Computed values

At the LAK on r²SCAN geometries level, a Ga atom (bonded to 4 O; 3.42 Å from the defect) at an O vacancy (charge +2; the missing O was bonded to 1 Ga and 3 Zn; nearest metals Ga at 2.0 Å, Zn at 2.1 Å, Zn at 2.7 Å, Zn at 2.8 Å and Ga at 3.4 Å) in amorphous phase of In-Ga-Zn-O with 1:3:6 cation stoichiometry (remark: such values missed their lab check; a learned potential made the glass) shows a NQCC C_Q for Ga-71 of -12.2 MHz.
According to HSE06 on r²SCAN geometries, a Ga atom (bonded to 4 O; 3.09 Å from the defect) at an O vacancy (charge +2; the missing O was bonded to 1 In and 2 Ga; nearest metals Ga at 2.0 Å, Ga at 2.3 Å, In at 2.5 Å, Ga at 2.9 Å and Ga at 3.1 Å) in a-InGaO (In:Ga = 1:2) (remark: such values missed their lab check; a learned potential made the glass) has a NQCC C_Q for Ga-71 of -16.3 MHz.
At the r²SCAN with semicore states level, a Ga atom (bonded to 4 O at 1.80 to 1.89 Å) (the 2nd highest in coupling of 3 such) in amorphous Ga-Zn oxide (Ga:Zn = 5:1) (defect-free, quenched sample 7) (remark: such values missed their lab check; a learned potential made the glass) shows a NQCC C_Q for Ga-71 of 23.1 MHz.
According to r²SCAN with semicore states, a Ga atom (bonded to 5 O at 1.87 to 2.13 Å) in a-InGaO (In:Ga = 1:5) (defect-free, quenched sample 3) (remark: such values missed their lab check; a learned potential made the glass) has a NQCC C_Q for Ga-71 of -19.0 MHz.
At the LAK on r²SCAN geometries level, a Ga atom (bonded to 4 O; 3.39 Å from the defect) at an O vacancy holding one H (charge +1; as H on metal; the missing O was bonded to 1 Ga and 3 Zn; nearest metals Ga at 1.8 Å, Zn at 2.1 Å, Zn at 2.4 Å, Zn at 2.5 Å and In at 3.2 Å) in amorphous phase of In-Ga-Zn-O with 3:2:1 cation stoichiometry (remark: such values missed their lab check; a learned potential made the glass) shows a NQCC C_Q for Ga-71 of 21.8 MHz.
According to r2SCAN, a Ga atom (bonded to 4 O; 3.94 Å from the defect) at interstitial H (charge +1; as a hydroxyl; nearest metals Ga at 2.3 Å, Zn at 2.5 Å, Zn at 2.5 Å, Ga at 2.9 Å and Ga at 3.1 Å) in amorphous Ga-Zn oxide (Ga:Zn = 2:1) (remark: such values missed their lab check; a learned potential made the glass) has a NQCC C_Q for Ga-71 of 11.1 MHz and an electric field gradient asymmetry parameter of 0.67.
At the LAK on r²SCAN geometries level, a Ga atom (bonded to 6 O; to 5 O without the defect; 3.81 Å from the defect) at interstitial H (charge -1; as H on metal; nearest metals In at 1.7 Å, Ga at 2.6 Å, In at 2.8 Å, In at 3.0 Å and In at 3.4 Å) in a-InGaO (In:Ga = 2:1) (remark: such values missed their lab check; a learned potential made the glass; usually not the lowest form at this charge; includes a lasting rearrangement of the glass) shows a NQCC C_Q for Ga-71 of -22.7 MHz.
According to r2SCAN, a Ga atom (with a share of the trapped electrons; neighbours O at 1.87, 1.88 and 1.95 Å; nearest metal Zn at 2.39 Å; 1.68 Å from the defect) at an O vacancy (charge 0; the missing O was bonded to 2 Ga and 1 Zn; nearest metals Ga at 1.7 Å, Zn at 1.9 Å, Ga at 2.9 Å, Ga at 3.0 Å and Ga at 3.6 Å) in a-GaZnO (Ga:Zn = 1:1) (remark: such values missed their lab check; a learned potential made the glass; includes a lasting rearrangement of the glass) has a NQCC C_Q for Ga-71 of 21.3 MHz and an electric field gradient asymmetry parameter of 0.84.
According to r2SCAN, a Ga atom (bonded to 4 O; 3.22 Å from the defect) at interstitial H (charge +1; as a hydroxyl; nearest metals Ga at 2.3 Å, In at 2.8 Å, Ga at 3.0 Å, Zn at 3.1 Å and Ga at 3.2 Å) in amorphous In-Ga-Zn oxide (In:Ga:Zn = 1:4:1) (remark: such values missed their lab check; a learned potential made the glass; includes a lasting rearrangement of the glass) has a NQCC C_Q for Ga-71 of 8.9 MHz and an electric field gradient asymmetry parameter of 0.47.
According to LAK on r²SCAN geometries, a Ga atom (bonded to 5 O at 1.84 to 1.98 Å) in a-Ga2O3 (defect-free, quenched sample 7) (remark: such values missed their lab check; a learned potential made the glass) has a NQCC C_Q for Ga-71 of -17.0 MHz.
According to LAK on r²SCAN geometries, a Ga atom (bonded to 5 O at 1.88 to 2.01 Å) in amorphous In-Ga-Zn oxide (In:Ga:Zn = 1:2:1) (defect-free, quenched sample 8) (remark: such values missed their lab check; a learned potential made the glass; the sign means little, as η is near 1) has a NQCC C_Q for Ga-71 of 10.1 MHz.
According to r2SCAN, a Ga atom (bonded to 4 O; 3.80 Å from the defect) at an O vacancy (charge +2; the missing O was bonded to 2 In and 1 Zn; nearest metals Zn at 2.4 Å, Zn at 2.6 Å, In at 2.7 Å, In at 3.0 Å and In at 3.1 Å) in amorphous phase of In-Ga-Zn-O with 2:1:3 cation stoichiometry (remark: such values missed their lab check; a learned potential made the glass) has a NQCC C_Q for Ga-71 of 15.5 MHz and an electric field gradient asymmetry parameter of 0.68.
At the HSE06 on r²SCAN geometries level, a Ga atom (bonded to 6 O; 3.80 Å from the defect) at an O vacancy with one H 2.4 Å away (charge -1; as H on metal; the missing O was bonded to 1 In, 1 Ga and 2 Zn; the metals nearest to the vacant site are Zn at 1.5 Å, Zn at 1.6 Å, In at 2.0 Å, Ga at 3.0 Å and Ga at 3.6 Å) in amorphous In-Ga-Zn oxide (In:Ga:Zn = 1:1:2) (remark: such values missed their lab check; a learned potential made the glass; it may ionize in a larger cell; metals trap two of the electrons, and in HSE06 such forms are almost never as stable as charge +1; includes a lasting rearrangement of the glass) shows a NQCC C_Q for Ga-71 of 15.1 MHz.
At the LAK on r²SCAN geometries level, a Ga atom (bonded to 5 O; 3.92 Å from the defect) at interstitial H (charge +1; as a hydroxyl; nearest metals Ga at 2.4 Å, Ga at 2.5 Å, Ga at 2.6 Å, In at 2.8 Å and Zn at 2.8 Å) in amorphous In-Ga-Zn oxide (In:Ga:Zn = 2:3:1) (remark: such values missed their lab check; a learned potential made the glass) shows a NQCC C_Q for Ga-71 of -23.1 MHz.
According to r²SCAN with semicore states, a Ga atom (bonded to 4 O at 1.82 to 1.87 Å) in amorphous phase of In-Ga-Zn-O with 3:1:1 cation stoichiometry (defect-free, quenched sample 6) (remark: such values missed their lab check; a learned potential made the glass) has a NQCC C_Q for Ga-71 of 17.5 MHz.
At the r2SCAN level, a Ga atom (bonded to 4 O; 3.96 Å from the defect) at an O vacancy holding one H (charge +1; as H on metal; the missing O was bonded to 1 In and 2 Ga; nearest metals Ga at 1.6 Å, In at 2.2 Å, Ga at 2.8 Å, In at 3.4 Å and Ga at 3.6 Å) in amorphous In-Ga oxide (In:Ga = 1:1) (remark: such values missed their lab check; a learned potential made the glass; includes a lasting rearrangement of the glass) shows a NQCC C_Q for Ga-71 of -11.9 MHz and an electric field gradient asymmetry parameter of 0.59.